DFT results

| formula | space group | case | method | remark | result |
|---|---|---|---|---|---|
| W8Co | I4/mmm, #139 | - | PBEsol+DMFT | - | largest lasting magnetic moment of any d shell in the paramagnetic regime 1.061 Bohr magnetons; maximum short-time (τ = 0) d-shell moment 1.690 Bohr magnetons; quasiparticle mass renormalisation 1.833 |
| Ga4Al3N4As3 | Imm2, #44 | - | r²SCAN+SOC | - | atomic volume 15 Å^3/atom |
| Ta2Ir5RuGe4 | I4/mmm, #139 | - | r²SCAN | - | atomic volume 15 Å^3/atom |
| Sc2TiZnN | P4/mmm | -4.5% uniaxial strain along [001], other dimensions held | r²SCAN | - | electronic density of states near the Fermi level (within about 0.2 eV) 0.509 states/eV per atom; energy relative to the unstrained structure 33.40 meV atom⁻¹; uniaxial stress (+ tensile, − compressive) -15.85 GPa |
| Pb2Hg6Se4Te3S | Fmm2, #42 | - | PBEsol | doubtful: the gap is so narrow that the bands may be inverted | conduction-band effective mass 0.18 m₀ |
| MgZn5S3Te3 | P3m1, #156 | [11-20] axis strained by +1.5%, remaining dimensions unchanged | PBEsol | - | mean nearest-neighbour distance 2.461 Å; shortest Zn–neighbor distance in the first coordination shell 2.318 Å; maximum distance from Zn to its first-shell neighbors 2.643 Å |
| lanthanum fluoride selenide | P63/mmc, #194 | - | PBEsol | - | static dielectric constant ε0 19 |
| Nb2MoO8 | Cmm2, #35 | P = 5 GPa | MS-PBEl | - | conduction-band effective mass 1.41 m₀ |